Crystal & Symmetry & Functional & E_f [eV atom⁻¹] \\
\hline
PbGe₄Si₇ & Cm & SevenNet-0 (machine-learned potential) & 0.12 \\
BaPbHf2O6 & Pmm2 & MACE-MPA-0+D3(BJ) (machine-learned potential) & -3.20 \\